First-principles data

r2SCAN ΔSCF on r2SCAN+rVV10 geometries run on α-cristobalite SiO2(101) with 4.9 single silanols per nm², C atom (in C2H6O2Si; bonded to 3 H and O; one of 2 alike) of the adsorbed product of the step O-Si(nPr)(OMe)2* + H → O-Si(OMe)2* + C3H8 (earlier: Si(nPr)(OMe)3 binds at O-H and loses OMe as MeOH), coverage 0.61 per nm² (remark: its lab check passed, but had no case like this; the product may have lower forms) finished: C 1s core-level binding energy (CLBE, from the surface's pre-adsorption vacuum level, aligned to one measured peak) = 292.40 eV